{"compound": "interstitial O atom close to the interface of HfO2/SiO2 with Si0.5Ge0.5(001) pseudomorphically strained to Si", "system": "a-SiO2, 0.8 Å from interface 1 = upper Si0.5Ge0.5(001) surface in contact with SiO2, 2-fold Si-bonded in the 0 state, 2-fold in the -2 state", "method": "HSE06 hybrid DFT", "remark": "one site in one model; its rebonding leaves an atom further out short of a bond; its depth differs with its charge", "net magnetic moment (spin only) in charge state -2 [μB]": 0.00, "nearest-neighbor distance of the O atom, to Si, charge state -2 [Å]": 1.634, "IAO-based partial atomic charge on O at total charge -2 [e]": -0.92}
{"compound": "diamond (carbon)", "system": "Se_{C}, charge -1, spin 1/2, about Cs symmetry, nucleus: Se with 4 C at 1.84 to 1.87 Å, part of the defect and with the most spin", "method": "PBEsol on HSE06 geometries", "remark": "this charge is never the stable one; probably depends on the cell's size", "∫(ρ↑ − ρ↓) dV over the atom's Voronoi cell [electrons]": 0.165}
{"compound": "amorphous oxide of In and Ga in the atomic ratio 3:1", "system": "O atom (bonded to 1 In and 2 Ga; to 2 Ga without the defect; 3.70 Å from the defect) at interstitial H (charge +1; as a hydroxyl; nearest metals Ga at 2.2 Å, In at 2.6 Å, In at 3.0 Å, Ga at 3.1 Å and In at 3.2 Å)", "method": "r2SCAN meta-GGA", "remark": "not checked against measurements; a learned potential made the glass; without the cell's charged background, about 0.2 eV higher per unit of positive charge; with the core hole its sign may differ", "initial-state contribution to the O 1s binding energy shift from the average over O atoms in the defect-free film [eV]": 0.16, "initial-state O 1s core-level binding energy shift relative to the same atom in the defect-free structure [eV]": 0.33}
{"compound": "the aqueous reaction SiF3(SiH2CH3) + HF → SiH3(CH3) + SiF4", "system": "undissociated molecules at 1 mol/L in pure water, no explicit solvent", "method": "ωB97M-V/SMD//B3LYP-D4", "remark": "checked against only a few measurements; the continuum hydrates HF too weakly", "ΔrG(25 °C) [kJ/mol]": -129.9, "electronic energy difference ΔEel (products minus reactants) [kJ/mol]": -122.5}
{"compound": "α-cristobalite SiO2 (101) with a trimethylsiloxy grafting density of 2.4 nm⁻² and a surface OH density of 2.4 nm⁻²", "system": "F atom (in F2Si; bonded to Si; one of 2 alike) of reacted SiF2 (turned into CH3F2Si (with CH3 from the slab, on Si)), surface coverage 0.61 nm⁻²", "method": "r2SCAN on r2SCAN+rVV10 geometries", "remark": "one of several forms of this termination; other products may be lower", "net Bader charge of the fluorine atom in the ground state [e]": -0.85, "Bader charge on F in the core-hole state, including the charge of the hole [e]": -0.02, "Bader electrons gained by the adsorbate upon core-hole creation (overestimates the charge transfer)": 0.47, "initial-state ΔBE(F 1s) range across like atoms (max − min) [eV]": 0.21}
{"compound": "Si3H8 adsorbed on Si-terminated IrSi(011) (axes b < a < c) precovered with 4.4 PF3 per nm²", "system": "cell cross-section 1.57 nm^2", "method": "rev-vdW-DF2", "remark": "this method missed its lab check on clean surfaces; an adsorbed state may be short-lived; it may split as it lands; it binds differently on the clean surface", "adsorption energy penalty vs. the clean surface (positive = weaker binding) [eV]": 0.20}
{"compound": "the aqueous oxidation of the Si-Si bond of SiHF-Si on an edge of a ten-atom cage cut from silicon and capped with H, as on a (100) face (a cluster model of silicon) by H2O2 with NH3", "system": "3 further explicit waters, etchant at 1 mol/L, its parts already together, multistep oxidation", "method": "r2SCAN-D4/SMD//B3LYP-D4", "remark": "this method missed its lab check", "relative Gibbs energy of the pre-reactive complex (25 °C, separated reactants as zero) [kJ/mol]": 25.6, "ΔG of the adduct intermediate with respect to the separate reactants at 25 °C [kJ/mol]": -1.6, "free energy of the second transition state (Si–O bond forming, Si–Si and O–O bonds breaking, hydrogen transfer) with respect to the isolated reactants at 25 °C [kJ/mol]": -10.8, "ΔGPC relative to isolated reactants (T = 25 °C) [kJ/mol]": -489.2}
{"compound": "the gas-phase dissociation Cr(C6H6)⁺ → Cr + C6H6⁺", "method": "ωB97M-V//ωB97X-D3(BJ)", "remark": "not checked against measurements; unsure, as CCSD(T) disagrees", "reaction energy for dissociation at 0 K [eV]": 4.12}
{"compound": "HfO2", "space_group": "Pca21", "system": "W on Hf's site, net spin 2 μB at charge 0 and 3 μB at charge -1", "method": "r2SCAN meta-GGA", "remark": "such values missed their lab check", "E_rel (q = 0, from the q = -1 geometry) [eV]": 1.39, "SHR in charge state 0, from the geometry of charge state -1": 45, "effective phonon energy ħΩ in charge state 0, along the 0/-1 configuration coordinate [meV]": 26, "effective phonon energy ħΩ in charge state -1, along the 0/-1 configuration coordinate [meV]": 20, "photoluminescence linewidth at 0 K for recombination of a valence-band hole with the defect in charge state -1 [eV]": 0.47}
{"compound": "beta-silicon nitride", "system": "(V_{N}–P_{Si}) defect complex, N site with Si coordination number 3 and average bond distance 1.74 Å, supercell moment 0 μB for charge +2, 1 μB for charge +1", "method": "DD-r2SCAN", "remark": "one charge is never the lowest (negative U)", "ε(2+/+) − Ev [eV]": 2.50, "Ec − ε(2+/+) [eV]": 4.45}
{"compound": "Au (gold)", "space_group": "Fm-3m, No. 225", "system": "Ni_Au at the 1/2⟨110⟩ edge dislocation, 1/2⟨110⟩(111) slip system, dislocation line along ⟨112⟩, one defect every 10.0 Å along the dislocation", "method": "RPBE on PBEsol geometries", "remark": "the same calculation in r2SCAN missed its lab check in other metals", "defect–dislocation binding energy, positive for attraction [eV]": 0.08}
{"compound": "RhH(CO)4 adsorbed on Rh(111) precovered with 7.9 CO per nm²", "system": "1.01 nm² cell", "method": "rev-vdW-DF2", "remark": "a bond is so stretched that an adsorbate may be little more than its pieces; a ligand is bound by another atom than usual; a pose with a barely broken bond is lower; an adsorbed state may be short-lived", "q_Bader(ads) [e]": -0.01, "adsorption-induced work function shift Δφ [eV]": -0.77, "highest adsorbate normal-mode frequency (harmonic approximation) [cm⁻¹]": 2107}